Calculated properties

ωB97M-V//ωB97X-D3(BJ) gives the gas-phase dissociation SiMe(NMe2)3⁺ → SiMe(NMe2)2 + NMe2⁺ (rearranged) (remark: not checked against measurements) a dissociation energy at 0 K of 2.74 eV. r2SCAN on HSE06 geometries predicts that a pair made of fluorine replacing oxygen and an oxygen-site vacancy in cubic Y2O3 (charge 0, spin 1/2, about C1 symmetry, nucleus: Y with 6 O at 2.26 to 2.34 Å, 3.75 Å from the atom with the most spin) (remark: hardly checked against measurements for such a metal; the orbital term is left out, and may be large; the isotropic part lacks core polarization) has an isotropic ⁸⁹Y hyperfine coupling a of -10.7 MHz and an axial ⁸⁹Y hyperfine coupling b (A∥ = a + 2b) of -0.92 MHz. DFT-r2SCAN predicts that an N dangling bond (two Si back-bonds) carrying added F in the interface region of Si3N4 on polar Al0.25Ga0.75N (d = 3.3 Å into a-Si3N4 from the metal-polar (0001) Al0.25Ga0.75N interface (#1)) (remark: one site in one model; the defect moves or rebonds away from this site; the site was built around H, so may be tight; a lower structure may be missing; the passivant doesn't stay bonded at the defect; not checked against measurements) has a passivation reaction energy (negative if exothermic) exchanging atoms with F2 molecules (Fermi level at mid-gap of Al0.25Ga0.75N) of -1.45 eV and a passivation reaction energy (negative if exothermic) from HF, releasing 1/2 H2 (Fermi level at mid-gap of Al0.25Ga0.75N) of 1.37 eV. r2SCAN ΔSCF on r2SCAN+rVV10 geometries gives an Al atom (in C4H10AlO; bonded to O and C, and to 3 O of the surface) of the adsorbed product of the step O-H* + AlMe2(OiPr) → O-AlMe(OiPr)* + CH4 on chlorinated α-Al2O3(0001), with 5.1 terminal Cl and 5.1 bridging OH per nm² (adsorbed at a surface density of 0.73 × 10¹⁴ per cm²) (remark: its lab check passed, but had no case like this; its calibration, in a metal, may not carry over; the product may have lower forms) a core-level Al 2p3/2 binding energy (from the vacuum level of the adsorbate-free surface, calibrated to one measured line) of 81.23 eV.